A neutral Sn-on-In antisite in SnInPt2Ba in P-1 (30-atom cell) was studied in GGA-PBEsol, where its electronic DOS in a window of about ±0.4 eV centered on the Fermi energy equals 0.537 states/eV per atom. Within r²SCAN, a substitutional Bi impurity at the Si site in HfCo2Si2 in I4/mmm (1 in 10) is found to have an electronic DOS in a window of about ±0.4 eV centered on the Fermi energy of 0.545 states/eV per atom. Zn3Cu2Sc3 in P-62m was studied in r²SCAN, where its electronic DOS in a window of about ±0.4 eV centered on the Fermi energy equals 0.737 states/eV per atom. A neutral Ga-on-Sn antisite in SnGa2La5 in I4/mcm (32-atom cell) was studied in BEEF-vdW, where its electronic DOS in a window of about ±0.4 eV centered on the Fermi energy equals 1.200 states/eV per atom. Sc4PAsSb2 in P2/m was studied in HSE, where its electronic DOS in a window of about ±0.4 eV centered on the Fermi energy equals 0.138 states/eV per atom. AlZn7 in C2/m was studied in WC, where its electronic DOS in a window of about ±0.4 eV centered on the Fermi energy equals 0.327 states/eV per atom. Within TASK, a neutral Sb vacancy defect (next to 2 Pd) in Pd3Ca2Sb4 in I4/mmm (36-atom cell) is found to have an electronic DOS in a window of about ±0.4 eV centered on the Fermi energy of 0.359 states/eV per atom. Within GGA-PBEsol, Pd2Co3Fe5 in C2/m is found to have an electronic DOS in a window of about ±0.4 eV centered on the Fermi energy of 0.871 states/eV per atom, a spin polarization P close to the Fermi level of -53.54 % and a largest single-site spin moment (m_max) of 2.762 Bohr magnetons. Al5NiPt2Ru2 in P4/mmm was studied in WC, where its electronic DOS in a window of about ±0.4 eV centered on the Fermi energy equals 0.404 states/eV per atom. Nb3TaTi4C8 in C2/m was studied in HSE, where its electronic DOS in a window of about ±0.4 eV centered on the Fermi energy equals 0.253 states/eV per atom. Ta11Mo5 in Pm was studied in r2SCAN+SOC, where its electronic DOS in a window of about ±0.4 eV centered on the Fermi energy equals 0.990 states/eV per atom. Tl9Pd13 in P-3m1 was studied in HSEsol, where its electronic DOS in a window of about ±0.4 eV centered on the Fermi energy equals 0.280 states/eV per atom. Within GGA-PBEsol, a neutral H interstitial in La2Ir in P-3m1 (27-atom cell) is found to have an electronic DOS in a window of about ±0.4 eV centered on the Fermi energy of 0.810 states/eV per atom. ScNbGe in I4/mmm was studied in BEEF-vdW, where its electronic DOS in a window of about ±0.4 eV centered on the Fermi energy equals 0.874 states/eV per atom. Within r2SCAN+SOC, Ag substituting for Ru (site 1 of 9) in Ru9Ir7 in P3m1 (3.7% Ag) is found to have an electronic DOS in a window of about ±0.4 eV centered on the Fermi energy of 0.918 states/eV per atom. Within rMGGAC, a neutral Ni vacancy defect in Al9Ni2Sr in P6/mmm (24-atom cell) is found to have an electronic DOS in a window of about ±0.4 eV centered on the Fermi energy of 0.294 states/eV per atom.